Computed values

compound	space group	functional	remark	formation energy referenced to the Fm3̄m phases of SnTe and SnSe [meV per atom]
ordered SnTe₀.₂₅Se₀.₇₅	Pm3̄m, no. 221	hybrid DFT (HSE06)	doubtful: it includes the strain energy of another functional's geometry	14.39